Crystal	Method	Remark	Energy barrier for migration along [1-100] of the pair formed by Al on a Ru site and a Ru vacancy [eV]	Energy barrier for migration along [11-2-3] of the pair formed by Al on a Ru site and a Ru vacancy [eV]
aluminum diffusion along the (11-22)[1-100] symmetric tilt grain boundary in hexagonal close-packed ruthenium	RPBE	the same calculation in r2SCAN missed its lab check	1.81	1.34